Computed values

formula & symmetry & theory & remark & result \\
\hline
cubic Rh$_{6}$SnSb & Fm-3m, cubic & r²SCAN & metallic, and in good metals electrons carry most of the heat & electronic thermal conductivity from the Wiedemann–Franz law at room temperature 24 W/(m K); B/G 2.28; longitudinal sound velocity 5.49 km s⁻¹; speed of sound (transverse waves) 2.89 km s⁻¹; v$_{m}$ 3.23 km s⁻¹; Debye temp. 389 K; minimum phonon thermal conductivity 1.0 W/(m K) \\
ScCo4Si2 & P42/mnm & r²SCAN & - & ε$_{1}$ at 633 nm -3.9; imaginary part of the dielectric function at 633 nm 27 \\
VMoO5 & Cm & r2SCAN+U & - & K$_{0}$ 87 GPa \\
tetragonal Ca$_{2}$Ni$_{3}$RhSb$_{4}$ & P-4m2, tetragonal & r²SCAN & - & DOS(E$_{F}$) 0.63 per eV per atom \\
Ba3BiRuIrO9 & Cc & r²SCAN & - & theoretical logarithmic volume derivative of the minimum direct bandgap -0.61 eV; slope of ln(magnetic moment) vs. ln(volume) 2.00; incompressibility K 115 GPa \\
orthorhombic Zr$_{3}$Pd$_{2}$N & Cmmm, orthorhombic & r²SCAN & - & PDOS(E$_{F}$) of zirconium 4d orbitals per eV per atom of Zr 0.89; PDOS(E$_{F}$) of palladium 4d orbitals per eV per atom of Pd 0.20; PDOS(E$_{F}$) of nitrogen 2p orbitals per eV per atom of N 0.071 \\
LiTl2AgSe2 & Ibam & r2SCAN+rVV10 & - & conduction-band effective mass 0.24 m0 \\
trigonal V$_{3}$CrGa$_{2}$C$_{2}$ & P3m1, trigonal & r²SCAN & - & shortest Cr–C bond length 1.99 Å; shortest V–C bond length 2.01 Å; shortest Cr–Ga bond length 2.68 Å; shortest V–Ga bond length 2.69 Å \\